First-principles data

r²SCAN+rVV10 run on GaAs (110) surface, otherwise clean, reaction AsH2C(CH3)3(g) + CH3* → AsHC(CH3)3* + CH4(g) (exchange with a surface group; the molecule's H atom bonds to the surface group's C atom, and the rest of the molecule stays on the surface) at a surface Ga atom, As-H at a neighbouring site, 1.35 nm² periodic surface cell finished: Bader charge of the reacting C atom at the transition state = -0.45 e, Bader charge of the reacting As atom at the transition state = 0.29 e, Bader charge of the reacting H atom at the transition state = 0.18 e
r²SCAN+rVV10 run on otherwise H-covered C(001)-2×1 (diamond), reaction SiH3* → SiH2* + H* (decomposition of an adsorbed fragment; the group's H moves to a surface C atom that is bonded to its site) at the two atoms of one dimer (C-SiH3 and bare C), 1.01 nm² supercell finished: Bader charge of the reacting C atom at the transition state = -0.11 e, Bader charge of the reacting Si atom at the transition state = 2.47 e, Bader charge of the reacting H atom at the transition state = -0.40 e
r²SCAN+rVV10 run on (101)-oriented alpha-cristobalite SiO2 with a silanol number of 4.9 OH/nm2 (all single silanols), reaction O-AlMeCl* + NH2 → O-AlCl(CH2)* + NH3 (hydrogen abstraction by a radical; following O-H* + AlMe2Cl → O-AlMeCl* + CH4; the grafted Al is bonded to one O and one OH of the surface), cell area 1.63 nm² (remark: charges from the smooth valence density) finished: Bader charge of the reacting C atom at the transition state = -0.82 e, Bader charge of the reacting H atom at the transition state = 0.23 e, Bader charge of the reacting N atom at the transition state = -0.98 e